First-principles data

Calculations on As(O) in monoclinic hafnium oxide (O site in a shell of 4 Hf, mean radius 2.20 Å, charge states +3 and +2 with net moments of 0 μB and 1 μB respectively, the +2 state being metastable) with DD-r2SCAN (remark: it has rearranged away from the named sites; one charge is never the lowest (negative U); such values missed their lab check) yield a photoluminescence linewidth at 0 K for recombination of a conduction-band electron with the defect in charge state +3 of 0.48 eV.